compound	case	theory	remark	isotropic hyperfine coupling constant of ¹⁷⁷Hf [MHz]	dipolar ¹⁷⁷Hf hyperfine coupling constant T (A∥ = a_iso + 2T) [MHz]
monoclinic HfO2	Mg–vacancy complex (Mg_Hf–V_O), charge +1, spin 1/2, on the O site with 3 Hf at a mean 2.08 Å, about C1 symmetry, nucleus: Hf with 7 O at 2.08 to 2.29 Å, 3.88 Å from the atom with the most spin	PBEsol on HSE06 geometries	this charge is never the stable one; the isotropic part lacks core polarization	-3.70	-0.12